DFT results

Task: estimate the DFT-r2SCAN result for orthorhombic SrTiC (Cmme, orthorhombic) (remark: the magnetic order is undecided).
Answer: largest atomic moment 0.07 μB, magnetisation 0.03 T and size of the spin polarisation at Fermi level 4 %

Q: What does DFT-r2SCAN give for Ni2Pd13 (P-1)?
A: The largest atomic moment is 1.26 μB, the magnetisation is 0.36 T, the size of the spin polarisation at Fermi level is 72 % and the lead of parallel spins over the best other order is 68 meV per magnetic atom.